When Mg on In's site in SrLaInO4 (Pca21) is calculated with r2SCAN with HSE06 band edges (remark: further charges may be stable), the full width at half maximum of the emission band at room temperature for electron capture at charge 0 is 0.66 eV.
When selenium-site sulfur (S_Se) in cubic FeSe2 is calculated with r2SCAN with HSE06 band edges, the emission FWHM at room temperature for hole capture in charge state 0 is 0.18 eV.